Computed values

At the r²SCAN+rVV10 level, the 180° domain wall on (100) in polar orthorhombic (Pca21) HfO2 (with the tetragonal pattern reversed and the polar layers in register, strained across the polar axis by +3% along a and 0% along b) shows a mean Hf bond length in the bulk-like region of a domain of 2.160 Å, a mean Hf bond length at the domain wall of 2.168 Å and a mean bond length of Hf at the moving wall's transition state of 2.158 Å.